Calculated properties

With LAK on r2SCAN geometries, we obtain for an O atom (bonded to 1 In, 1 Ga and 1 Zn at 1.84 to 2.09 Å) (the lower in coupling of 2 such) in InGaZnO4 in a low-density amorphous state at 4.75 g/cm³ (non-defective cell, melt-quench realization 2) (remark: such values missed their lab check; a learned potential made the glass) a quadrupole coupling C_Q of ¹⁷O of -3.20 MHz.
With r2SCAN+rVV10, we obtain for the reaction Hf-O-H* + SiH3(NiPr2) → Hf-O-SiH3* + HNiPr2 (next cycle's ligand exchange; following O-H* + HfCl4 → O-HfCl3* + HCl and then O-HfCl3* + H2O → O-HfCl2(OH)* + HCl and then O-HfCl2(OH)* + H2O → O-HfCl(OH)2* + HCl and then O-HfCl(OH)2* + H2O → O-Hf(OH)3* + HCl; the grafted Hf is bonded to one O and one OH of the surface) on SiO2(101) surface (α-cristobalite) bearing 4.9 OH/nm² as single silanols (1.63 nm² simulation cell) a zero-point correction to the activation barrier (from the adsorbed state) of -0.07 eV, a zero-point correction to the transition-state energy (relative to the separated reactants) of -0.06 eV, a zero-point correction to the adsorption energy before reaction of 0.01 eV and a zero-point correction to the reaction energy (from the separated reactants to the separated products) of 0.03 eV.
With r2SCAN+rVV10, we obtain for an M-phase (P21/c) HfO2 (-101) film with 8 layers of metal ions and vacuum on both sides (each surface carrying 2 added H2O per 35 Å²) (remark: not checked against measurements) an energy relative to the bulk monoclinic (P21/c) phase and free H2O at 0 K of 65.3 meV per cation.
With r2SCAN on r2SCAN+rVV10 geometries, we obtain for an N atom (bonded to N and C, and to Si of the surface) of intact adsorbed benzotriazole on bare Si(100), with buckled dimers (p(2×2)) (coverage 0.85 per nm²) a Bader charge of N (ground state) of -1.00 e.
Calculations on the reaction Ru(cymene)* + O* → Ru(cyclo[C(CH(CH2)(CH3))CHCHC(CH3)CHCH])* + OH* on Ru(10-15) (cymene: p-cymene) with optB88-vdW//rev-vdW-DF2 (remark: this method puts whole depositions too far uphill) yield a reaction energy (each species adsorbed separately) of 0.01 eV.
Calculations on CF3 on the hydroxylated (-111) facet of monoclinic-phase ZrO2 bearing 4.5 bridging OH nm⁻² (not dissociated, surface concentration 0.75E14 cm-2) with r2SCAN+rVV10 (remark: the gap nearly closes, so it's sensitive to the cell and method; a bond of the surface opens) yield a deformation energy of the surface of 2.96 eV, a deformation energy of the adsorbate of 0.32 eV, an interaction energy of the deformed adsorbate and surface of -4.32 eV, a nonlocal dispersion term of the adsorption energy of -0.13 eV, a zero-point energy change on adsorption of 0.07 eV and a highest harmonic wavenumber of the adsorbate of 1334 cm-1.